Simulation summary

| Formula | Space group | System | Method | Remark | ⁷³Ge isotropic HF parameter a [MHz] | Anisotropic ⁷³Ge hyperfine coupling constant b (A∥ = a + 2b) [MHz] |
|---|---|---|---|---|---|---|
| rutile GeO2 | P42/mnm | Si on Ge's site next to a vacancy of Ge, charge -3, spin 1/2, about C1 symmetry, nucleus: Ge with 6 O at 1.74 to 1.95 Å, 1.93 Å from the atom with the most spin | HSE | the isotropic part lacks core polarization | 9.23 | 0.27 |
| diamond-cubic Ge | Fd-3m, no. 227 | Ti_i defect, at the measured lattice, charge +2, spin 1, about C3v symmetry, nucleus: Ge with 4 Ge at 2.44 to 2.52 Å and 1 Ti at 2.92 Å, 2.92 Å from the atom with the most spin, mean of 3 alike | r2SCAN on HSE06 geometries | a mean over unlike nuclei or directions; the isotropic part lacks core polarization | -2.68 | -2.21 |